Relaxed structures from a DFT study of F on O's site next to N on O's site in GeO2 (P42/mnm)

They can include metastable forms, forms that only their symmetry keeps from distorting, and reference structures, such as a clean host or a free molecule. Many lattices were held, and may come from another functional. Learned potentials proposed many of the starting structures, and made any amorphous part.

A supercell with the defect (1 F, 48 Ge, 1 N and 94 O atoms, charge +1, net moment 1 μB), relaxed in HSE06:
144
Lattice="0 8.8233 8.6103 8.8233 0 -8.6103 0 8.8233 -8.6103" pbc="T T T"
O 7.496 7.484 -14.357
Ge 8.757 8.89 -14.241
O 7.978 5.277 -12.923
Ge 6.619 6.616 -12.909
O 5.273 7.971 -12.913
O 7.946 9.7 -12.845
O 7.474 7.472 -11.474
Ge 4.411 8.823 -11.477
O 5.752 10.184 -11.467
O 7.463 11.895 -11.467
O 7.973 5.265 -10.049
Ge 6.618 6.615 -10.043
O 5.26 7.966 -10.041
O 3.546 9.669 -10.039
O 7.968 9.679 -10.027
Ge 6.612 11.034 -10.038
O 5.26 12.387 -10.038
O 7.978 14.1 -10.039
O 7.471 3.058 -8.623
O 5.765 5.753 -8.611
O 3.051 7.465 -8.593
O 7.469 7.468 -8.608
Ge 4.416 8.827 -8.608
Ge 8.822 8.825 -8.599
O 1.34 10.15 -8.604
O 5.759 10.179 -8.606
O 7.468 11.888 -8.606
Ge 8.82 13.231 -8.608
O 7.496 16.307 -8.604
N 7.985 0.839 -7.176
Ge 6.592 2.232 -7.176
O 5.273 3.55 -7.176
O 3.602 5.222 -7.176
O 7.97 5.257 -7.176
Ge 2.325 6.499 -7.176
Ge 6.622 6.612 -7.176
F 0.904 7.92 -7.176
O 5.26 7.963 -7.176
O 3.55 9.675 -7.176
O 7.967 9.679 -7.176
Ge 2.212 11.033 -7.175
Ge 6.615 11.031 -7.176
O 5.262 12.385 -7.176
O 7.972 14.097 -7.176
Ge 6.614 15.436 -7.175
O 1.359 5.772 -5.759
O 3.051 7.465 -5.759
Ge 8.822 8.825 -5.752
O 5.766 1.352 -5.728
O 3.07 3.058 -5.74
O 7.471 3.058 -5.728
Ge 4.434 4.39 -5.721
O 5.765 5.753 -5.74
O 7.469 7.468 -5.743
Ge 4.416 8.827 -5.743
O 1.34 10.151 -5.747
O 5.759 10.179 -5.745
O 3.05 11.876 -5.739
O 7.468 11.887 -5.745
Ge 4.411 13.236 -5.743
Ge 8.82 13.231 -5.743
O 5.771 14.597 -5.739
O 3.559 0.851 -4.303
Ge 2.208 2.206 -4.309
Ge 6.599 2.224 -4.286
O 0.857 3.563 -4.31
O 5.265 3.558 -4.29
O 3.559 5.264 -4.309
O 7.973 5.265 -4.303
Ge 2.206 6.617 -4.308
Ge 6.618 6.615 -4.308
O 0.842 7.982 -4.302
O 5.26 7.966 -4.31
O 3.546 9.669 -4.313
O 7.968 9.679 -4.324
Ge 2.207 11.028 -4.298
Ge 6.612 11.034 -4.313
O 0.852 12.373 -4.303
O 5.259 12.387 -4.313
O 3.555 14.092 -4.311
O 3.061 3.06 -2.871
Ge 0 4.413 -2.874
Ge 4.404 4.42 -2.86
O 1.351 5.769 -2.875
O 5.764 5.763 -2.871
O 3.055 7.472 -2.875
O 7.474 7.472 -2.877
Ge 4.411 8.823 -2.874
O 1.352 10.173 -2.864
O 5.752 10.184 -2.884
O 3.061 11.883 -2.87
O 7.463 11.895 -2.884
Ge 0 13.236 -2.867
Ge 4.404 13.243 -2.881
O 1.351 14.592 -2.866
O 5.764 14.586 -2.87
O 3.055 16.296 -2.866
Ge 0.002 8.821 -2.827
O 7.946 9.7 -1.506
Ge 6.599 11.048 -1.455
O 5.265 12.382 -1.451
Ge 2.208 2.205 -1.442
O 0.853 3.55 -1.438
O 3.555 5.268 -1.43
Ge 2.208 6.616 -1.434
Ge 6.619 6.616 -1.442
O 0.857 7.967 -1.42
O 5.273 7.971 -1.438
O 3.558 9.674 -1.438
Ge 2.208 11.029 -1.432
O 0.857 12.387 -1.43
O 3.559 14.088 -1.432
Ge 2.206 15.44 -1.433
O 0.841 16.805 -1.438
Ge 8.758 8.89 -0.11
O 3.05 3.053 -0.001
Ge 0.002 4.412 -0.004
Ge 4.411 4.413 0.002
O 1.355 5.759 0.001
O 5.771 5.774 -0.001
O 3.064 7.468 0.001
Ge 4.411 8.822 -0.004
O 1.356 10.177 0.003
O 5.766 10.176 -0.013
O 3.07 11.881 0
Ge 4.433 13.213 -0.02
O 1.359 14.596 0.018
O 0.844 3.54 1.435
O 3.56 5.264 1.435
Ge 2.206 6.617 1.435
O 0.855 7.969 1.435
O 5.284 7.979 1.435
O 3.566 9.676 1.435
Ge 2.212 11.025 1.435
O 0.86 12.387 1.435
Ge 0.002 4.412 2.873
O 1.355 5.759 2.869
O 3.064 7.469 2.869
Ge 4.411 8.822 2.873
O 1.356 10.177 2.867
Ge 2.207 6.616 4.303
O 0.857 7.967 4.29
Ge 0.002 8.821 5.696
O 1.352 10.173 5.733
